gaseous Au(OH)⁺, doublet, cation of: hydroxogold; ωB97X-D3(BJ); Au-O distance 2.026 Å
monoclinic zirconium(IV) oxide (No. 14), Pt replacing Zr (Pt_Zr); DD-RSH-CAM (remark: spin-orbit coupling matters here, and is left out; less sure for a partly filled d or f shell); transition level above valence band (+1/0) 1.69 eV; transition level below conduction band (+1/0) 4.60 eV; transition level above valence band (0/-2) 3.42 eV; transition level below conduction band (0/-2) 2.86 eV; transition level above valence band (-2/-4) 5.25 eV; transition level below conduction band (-2/-4) 1.04 eV
amorphous phase of In-Ga-Zn-O with 1:1:4 cation stoichiometry, In atom (with a share of the trapped electrons; neighbours O at 2.14 and 2.20 Å; nearest metal Zn at 2.62 Å; 3.81 Å from the defect) at an O vacancy holding one H (charge -1; as H on metal; the missing O was bonded to 1 Ga and 2 Zn; nearest metals Ga at 1.9 Å, Zn at 2.0 Å, Zn at 2.5 Å, Zn at 3.5 Å and Zn at 3.6 Å); r²SCAN (remark: a learned potential made the glass; metals trap two of the electrons, and in HSE06 such forms are almost never as stable as charge +1; includes a lasting rearrangement of the glass); gain of s electrons in the atom's sphere (relative to the same atom without the defect) 0.40
rhombohedral yttrium rhodium germanide Y2Rh3Ge (No. 166); r²SCAN (remark: not checked against measurements); product ρλ of resistivity and mean free path (constant mean free path, along a) 20.1 ×10⁻¹⁶ Ω m²; product ρλ of resistivity and mean free path (constant mean free path, along c) 8.16 ×10⁻¹⁶ Ω m²; product ρλ of resistivity and mean free path (constant mean free path, averaged over directions) 13.5 ×10⁻¹⁶ Ω m²
reaction CHNH* → CH* + NH* on Mo/Si-terminated tetragonal MoSi2(110); harmonic transition-state theory on r²SCAN+rVV10//rev-vdW-DF2 (remark: the same calculation in rev-vdW-DF2 missed its lab check on barriers); log10 of the forward rate constant in s⁻¹ (200 °C) 1.3; log10 of the forward rate constant in s⁻¹ (300 °C) 3.4; log10 of the forward rate constant in s⁻¹ (400 °C) 4.9; log10 of the backward rate constant in s⁻¹ (300 °C, per site at unit coverages) -8.7
monoclinic ZrO2 (P21/c) with uncompensated O vacancies on 3.12% of O sites, sharing the in-plane lattice of the polar phase's (001) film at -2% biaxial strain, in the orientation where its own energy is lowest, Zr32O62 computational cell; r²SCAN+rVV10 (remark: not checked against measurements); shortest edge of the pseudocubic cell 4.962 Å; middle edge of the pseudocubic cell 5.163 Å; longest edge of the pseudocubic cell 5.349 Å
Y3Au2 (P4/mbm), r2SCAN structure; r²SCAN; product ρλ of resistivity and mean free path (constant mean free path, along a) 26.3 ×10⁻¹⁶ Ω m²; product ρλ of resistivity and mean free path (constant mean free path, along c) 19.7 ×10⁻¹⁶ Ω m²; product ρλ of resistivity and mean free path (constant mean free path, from the conductivity's mean over directions) 23.6 ×10⁻¹⁶ Ω m²
elemental silicon-I, Al–Au complex (Al_Si–Au_Si), charge +1, spin 1/2, about Cs symmetry, nucleus: Al with 3 Si at 2.42 to 2.44 Å and 1 Au at 2.56 Å, part of the defect, 3.98 Å from the atom with the most spin; DD-PBE0 on HSE06 geometries (remark: the isotropic part lacks core polarization); isotropic ²⁷Al hyperfine coupling a -9.20 MHz; axial ²⁷Al hyperfine coupling b (A∥ = a + 2b) 1.80 MHz
Si-terminated NbSi2(10-12) surface with one Si atom at 1.9 Å depth replaced by O, O does not stay on-site when relaxed; r²SCAN+rVV10 on rescaled rev-vdW-DF2 geometries (remark: the same calculation in rev-vdW-DF2 missed its lab check on pure metals; metastable, as a structure with a displaced host atom lies lower); substitution energy (O taken from gaseous H2O minus H2, Si returned to solid Si) 1.57 eV; segregation energy (from the like site 4.1 Å deep, negative if this site is favored) -1.09 eV
clean amorphous Al2O3 surface, reaction Al(Me2amd)* + H(Me2amd)(g) → Al(Me2amd)2* + H* (on O) (Me2amd = N,N'-dimethylacetamidinate) at a top Al atom (originally bonded to 3 O), 1.11 nm² supercell; rev-vdW-DF2//r²SCAN+rVV10 (remark: not checked against measurements; a state may be metastable; crowded by its periodic images; one patch of a glass that a learned potential made); reaction energy of the ligand's uptake -1.07 eV
Fd-3m Ge_(1−x)Al_x with x = 0.463% (2.0×10²⁰ substitutional Al atoms per cm³), periodically doped with neutral impurities, r2SCAN cell parameters from before doping, excluding SOC, CB edge read at the L point; TASK on r²SCAN geometries (remark: not checked against measurements); dopant scattering potential for holes (rms matrix element times cell volume, between states 0.37 Å⁻¹ apart and 0.16 eV from the band edge) 66 eV Å³
amorphous phase of In-Ga-Zn-O with 1:4:1 cation stoichiometry, In atom (bonded to 6 O at 2.07 to 2.33 Å), melt-quench model no. 1, without defects; r²SCAN (remark: such values missed their lab check, which had only other elements; a learned potential made the glass); quadrupole coupling C_Q of ¹¹⁵In 213 MHz; field-gradient asymmetry η 0.40
low-density non-crystalline InGaZnO4 (mass density 4.75 g/cm³), Zn atom (bonded to 3 O; 2.54 Å from the defect) at interstitial H (charge -1; as a hydroxyl; nearest metals Zn at 2.4 Å, In at 2.5 Å, Zn at 2.5 Å, Zn at 2.9 Å and Ga at 3.1 Å); r²SCAN (remark: not checked against measurements; a learned potential made the glass; metals trap two of the electrons, and in HSE06 such forms are almost never as stable as charge +1; without the cell's charged background, about 0.2 eV higher per unit of positive charge; with the core hole its sign may differ); initial-state Zn 1s binding-energy shift (relative to its element's mean in the defect-free film) 1.08 eV; initial-state Zn 1s binding-energy shift (relative to the same atom without the defect) 0.50 eV
SiH2I2/Mo3Si(110) (Si-terminated); rev-vdW-DF2 (remark: this method missed its lab check; some starts fell apart, so it may be short-lived); adsorption energy (negative if bound) -1.87 eV; formation energy (against HI(g), SiH4(g) and H2(g)) -3.21 eV
gas-phase reaction SiMe3(OtBu) → SiMe2(OtBu) + Me; CCSD(T)//PBE0-D3(BJ); bond dissociation enthalpy at 298 K 386.3 kJ/mol
CH3N(CH3)CH2CH adsorbed on the (010) surface of NiSi with mixed Ni/Si termination (lattice parameters b < a < c); rev-vdW-DF2 (remark: this method missed its lab check); formation energy (against CH4(g), NH3(g) and H2(g)) 2.44 eV
MgO (Fm-3m), Cr on Mg's site, charge +1, 3 unpaired electrons, no free-carrier scattering, 1e20 defects/cm³; r²SCAN + T-matrix and Boltzmann transport (remark: this method missed its lab check on dopants that give free carriers; leaves out scattering by the defect's spin or reorientation); mean phonon-defect scattering rate from the mass change alone (2 THz) 0.13 ns⁻¹; mean phonon-defect scattering rate from the mass change alone (3 THz) 0.88 ns⁻¹; mean phonon-defect scattering rate from the mass change alone (4 THz) 4.2 ns⁻¹; mean phonon-defect scattering rate from the mass change alone (6 THz) 87 ns⁻¹; mean phonon-defect scattering rate from the mass change alone (8 THz) 46 ns⁻¹; mean phonon-defect scattering rate from the mass change alone (12 THz) 16 ns⁻¹
decomposition of adsorbed CH3CH(CH3)NCCHNC(CH3)CH3 to adsorbed CH3CH(CH3)NCCH and adsorbed CH3C(CH3)N on Co/Si-terminated CoSi(100); r²SCAN+rVV10//rev-vdW-DF2 (remark: not checked against measurements; the slab's lower magnetic state isn't used); reaction energy (each species adsorbed separately) -0.07 eV
bare, unpassivated (001) surface of the C54 polymorph of TiSi2, C atom (bonded to 2 F and C, and to Si of the surface) of intact adsorbed hexafluorobutadiene, at a coverage of 0.64/nm²; r²SCAN ΔSCF on r²SCAN+rVV10 geometries (remark: not checked against measurements; the thin slab distorts; the surface is metastable, as it has a lower form; at best metastable, as a reacted form is lower); core-level C 1s binding-energy shift (relative to C bonded to 2 F and C in gaseous C4F6, after adding the adsorbate-free surface's work function) -4.01 eV; initial-state part of the C 1s shift (relative to C bonded to 2 F and C in gaseous C4F6, after adding the adsorbate-free surface's work function) -0.94 eV; final-state (screening) part of the C 1s shift (relative to C bonded to 2 F and C in gaseous C4F6, after adding the adsorbate-free surface's work function) -3.07 eV
gaseous IrH(SiHCl2)Cp(CO); ωB97X-D3(BJ); dipole moment 5.03 D
gaseous SiMe2(SiMe3), name: dimethyl(trimethylsilyl)silicon; binary-encounter-Bethe (BEB) theory on Hartree-Fock orbitals with an ωB97M-V threshold (remark: not checked against measurements); peak total electron-impact ionization cross section 21.7 Å²; electron energy at the peak of the ionization cross section 68 eV
the aqueous conversion of [MoO2(C7H5O3)(OH)(H2O)] (distorted octahedral, singlet, ligand bound by 1 carboxyl O and 1 phenolic O, protonated at carboxyl O) to [MoO2(C7H5O3)(OH)] (trigonal bipyramidal, singlet, ligand bound by 1 carboxyl O and 1 phenolic O, protonated at carboxyl O), balanced by liquid water; ligand, in any protonation state: salicylate; ωB97M-V/SMD//B3LYP-D4 with no outer waters (remark: not checked against measurements); standard Gibbs energy change at 25 °C 3.6 kJ/mol
Be-doped wurtzite ZnO with Be on 8.33% of cation sites, (0001) thin film under 0% biaxial strain, one quasirandom Zn44Be4O48 supercell; r²SCAN+rVV10 (remark: not checked against measurements); static permittivity perpendicular to c (at fixed strain) 8.62; static permittivity along c (at fixed strain) 9.44
amorphous phase of In-Ga-Zn-O with 2:1:1 cation stoichiometry, Ga atom (bonded to 4 O at 1.80 to 1.96 Å), melt-quench model no. 2, without defects; r²SCAN with semicore states (remark: such values missed their lab check; a learned potential made the glass); quadrupole coupling C_Q of ⁷¹Ga 23.0 MHz
amorphous hydrogenated silicon carbonitride (a-SiCN:H) containing 21 at.% hydrogen (Si46N32C26H28 model), one He atom, at the diffusion bottleneck of one supercell, ring containing 9 Si, 4 C and 5 N, centred 1.49 Å from the nearest atom of the undistorted network, closest approach He···H 1.72 Å; r²SCAN on r²SCAN+rVV10 geometries (remark: not checked against measurements; the glass is a bond-switching model); barrier to permeation (highest point of the easiest path through the glass, relative to the free gas) 0.67 eV; barrier to diffusion (highest point of the easiest path through the glass, relative to the lowest site) 0.64 eV
Si2N2O, recoiling O atom, sinoite structure, axes c < b < a, bonded to 2 Si, 200-atom cell at 0 K, kicked along [0.31 -1 -0.4], 80° from pointing at a bonded neighbour, on a line that passes 0.8 Å from the N atom 4.1 Å ahead, one trajectory after a recoil of 13.1 eV; r²SCAN molecular dynamics; kinetic energy of the struck atom (at 2.68 fs) 12.34 eV; kinetic energy of the struck atom (at 4.48 fs) 11.34 eV; kinetic energy of the struck atom (at 6.31 fs) 10.09 eV; kinetic energy of the struck atom (at 8.21 fs) 8.66 eV; kinetic energy of the struck atom (at 12.38 fs) 5.70 eV; kinetic energy of the struck atom (at 18.82 fs) 2.70 eV
near-interface oxygen vacancy in a-Al2O3/a-InGa3Zn2O8, 1.9 Å into the amorphous Al2O3 from interface 2, total charge +1, reaction: H in the O vacancy → the vacancy + H on a nearby anion; HSE06 (remark: one path at one site in one model; more than one step, with one saddle converged; not checked against measurements); forward barrier 2.64 eV; reverse barrier 0.83 eV
zinc-blende GeSi, Zn replacing Si (Zn_Si), ordered structure, -2 charge state, defect concentration 1×10²⁰ cm⁻³, electron-phonon scattering neglected; HSE06 (partly with r²SCAN force constants) + T-matrix and Boltzmann transport (remark: the same calculation in r2SCAN missed its lab check on dopants that give free carriers; the real, disordered material conducts heat much less well); mean phonon-defect scattering rate (0.5 THz) 0.012 ns⁻¹; mean phonon-defect scattering rate (1 THz) 0.22 ns⁻¹; mean phonon-defect scattering rate (1.5 THz) 1.7 ns⁻¹; mean phonon-defect scattering rate (2 THz) 22 ns⁻¹; mean phonon-defect scattering rate (3 THz) 98 ns⁻¹; mean phonon-defect scattering rate (4 THz) 60 ns⁻¹
amorphous SiC:H with a hydrogen content of 42 at.% (simulation cell Si40C44H60), reaction Si-CH3 + NH3 → Si-NH2 + CH4 of one molecule with one Si-CH3 bond, a single bond of length 1.85 Å selected for low TS energy, target Si bound to 4 C, departing C bound to 3 H plus 1 Si at 105°, 111° and 116° from the bond; rev-vdW-DF2 on r²SCAN+rVV10 geometries (remark: barely checked against measurements; the glass is a bond-switching model; probably about 0.2 eV too low, to judge by coupled cluster on molecules); transition-state energy (relative to the free gas and the empty glass) 1.76 eV; activation barrier (from the molecule's lowest state beside the bond) 1.87 eV
bixbyite In2O3 (Ia-3), Mg on In's site next to a vacancy of O, in its lowest form at each charge; HSEsol (remark: its two charges lie on unlike sites or axes; not checked against measurements); transition level above valence band (+2/+1) 0.12 eV; pressure coefficient of the transition level's height above the valence band (+2/+1) -3 meV/GPa; pressure coefficient of the transition level's depth below the conduction band (+2/+1) 37 meV/GPa
gaseous GeMe2Br, name: bromodimethylgermanium; PBE0-D3(BJ)//ωB97X-D3(BJ) (remark: not checked against measurements); vertical ionization energy 7.88 eV; adiabatic ionization energy 6.86 eV; vertical electron affinity 1.19 eV; adiabatic electron affinity 2.00 eV; anion vertical detachment energy 2.58 eV
hafnon (hafnium(IV) silicate), P replacing Si (P_Si), total magnetic moment 1 μB for q = -2 and 0 μB for q = -3; HISS (remark: one charge is never the lowest (negative U); it has rearranged away from the named sites; one vibration describes it poorly; such values missed their lab check); Huang Rhys factor (charge -2, from the geometry of charge -3) 47; effective phonon energy (charge -2, along the -2/-3 configuration coordinate) 47 meV; Huang Rhys factor (charge -3, from the geometry of charge -2) 59; effective phonon energy (charge -3, along the -2/-3 configuration coordinate) 35 meV; emission width at 0 K (hole capture at charge -3) 0.47 eV